Computed values

Ba₂ZnH₆ (P3̄m1, #164); r2SCAN; volume: 13.4 Å³ per atom